Computed values

Ba2Cu(AsO4)2 (C2/m), at 600 K by DFT (r2SCAN) => frequency at 50% cumulative lattice thermal conductivity 49 cm^-1, frequency at 90% cumulative lattice thermal conductivity 381 cm^-1
Sc2Te3 (P2_1/m, monoclinic), evaluated at temperature T = 300 K by r²SCAN+rVV10 => frequency at 50% cumulative lattice thermal conductivity 36 cm^-1, frequency at 90% cumulative lattice thermal conductivity 86 cm^-1